Simulation summary

crystal & symmetry & theory & strain-induced change in E$_{g}$ (HSE06, 1% in-plane tension) [meV] \\
\hline
LiZn$_{4}$AlSe$_{6}$ & No. 143 & HSE06, on r2SCAN+rVV10's cells & -31 \\
tungstia & No. 173 & HSE06, on r2SCAN+rVV10's cells & -324 \\